DFT results

SnCuRhTi (F-43m, cubic) / PET-OMat-S (machine-learned potential) / volume per atom: 15.7 A^3/atom
RbCs2AsF6(110) slab (Fm-3m, cubic), 13.3 Å film / r2SCAN+rVV10 / theoretical electronic band gap: 4.41 eV